Simulation summary

crystal, space group, system, method, result
InZr3N2, P63/mmc, "O_{N} center, 1 in 12", SevenNet-l3i5 (machine-learned potential), substitution energy E_sub -1.4 eV
GaMg3Ca2, R-3m, "In_{Ga} center, 1 in 4", HSE, substitution energy E_sub -0.2 eV
MgZn2-type Cd2Ca, -, -, r²SCAN+SOC, volume 25 A^3/atom
BaAu2Ga2, I4/mmm, "(100) surface, 9.1 Å film", MGGAC, DOS within ~0.2 eV of EF 0.639 states/eV per atom
(010)-oriented MgCaSrP2 surface, Cmc21, 8.2 Å film, r²SCAN+D3(BJ), surface energy per unit area 1.1 J/m2
RuNb15, Pm-3m, "neutral Va_{Nb} center (site 1 of 4), 32-atom cell", r²SCAN+D3(BJ), DOS within ~0.4 eV of EF 1.131 states/eV per atom
Al5W, P6322, "Mo_{W} center, 1 in 6", PET-OMat-S (machine-learned potential), substitution energy E_sub -0.5 eV
MgMoN2, P63/mmc, "As substituting for Mg, 1 in 8", r²SCAN, length of lattice vector a 2.916 Å; c 10.65 Å; mean dopant-site bond length (CN = 6) 2.163 Å; per-atom volume change ΔV/V0 1.591 %